Experimentally, ZnWO4 (sanmartinite (wolframite type), P2/c) has a density of 7.872 g/cm³ (298 K, X-ray density, X-ray diffraction). At the r2SCAN+rVV10 level, ZnWO4 in I41/a shows a density of 7.965 g/cm³, a mean distance to the nearest neighbour of 1.842 Å, a lattice constant a of 4.813 Å, a lattice constant c of 11.28 Å and a mean distance from the W site to its 4 nearest neighbours of 1.804 Å.
At the LDA level, AsSe₄SF in P1 (remark: doubtful: it includes the strain energy of another functional's geometry) shows an energy of mixing from AsS5F and AsSe5F in the P1 structure of 8.501 meV/atom.
According to GGA-PBEsol, strontium silver sulfide (SrAg₂S₂) in I4/mmm (remark: without LO-TO splitting) has a highest zone-center phonon frequency of 271 cm-1.
According to HSE12s+SOC, Pt3Rh in Pm-3m (at 2 GPa) has a density of states within about 0.2 eV of the Fermi level of 1.232 states/eV per atom.
According to GGA-PBEsol, lutetium aluminum oxide (Lu₆Al₂O) in Fm3̄m has a computed band gap of 0.00 eV.
At the HSE level, Zn₃Sn intermetallic in R3̄m shows a density of states within about 0.2 eV of the Fermi level of 0.292 states/eV per atom and a mean Fermi velocity of 11.95 10⁵ m/s.
According to r²SCAN, Ti3W5 in Cmmm has a phonon-limited resistivity at 300 K of 20.5 μΩ cm.
At the GGA-PBEsol level, CdB₂TiO₆ in R3̄ shows a bulk modulus of 150 GPa.
According to SevenNet-0 (machine-learned potential), lutetium scandium indium fluoride (LuScInF₇) in Amm2 (remark: doubtful: the cell and its end members may not have kept one structure) has an energy of mixing from Sc2InF7 and Lu2InF7 in the Cmmm structure of 2.947 meV/atom.
At the GGA-PBEsol level, InGaTeS5 in P1 (remark: doubtful: it relaxed to a cell whose proportions differ from the given one's by over 8%) shows a longitudinal speed of sound in a polycrystal of 2.713 km/s, a transverse speed of sound in a polycrystal of 1.565 km/s and an elastic Debye temperature of 174.2 K.
At the r²SCAN level, LaAuGa₆ intermetallic in P4/mmm (at 20 GPa) shows a density of states within about 0.2 eV of the Fermi level of 0.236 states/eV per atom.
According to MACE-MPA-0 (machine-learned potential), YbHgSn intermetallic in P6₃mc (+2% biaxial strain in the (0001) plane) has a lowest optical phonon at the zone centre (negative if imaginary) of 51.71 cm⁻¹.
According to r²SCAN, NbRuSi in P4/nmm has a phonon-limited resistivity at 300 K of 40.4 μΩ cm.
At the LDA level, Ba₄SbAs in P4/mmm shows a volume of 39.7 Å³/atom.
According to MACE-MPA-0 (machine-learned potential), VCrIr3Ni3 in P-6m2 has a volume of 12.7 Å³/atom.
At the optB88-vdW level, ScInS3 in P21/m shows a computed band gap of 1.37 eV.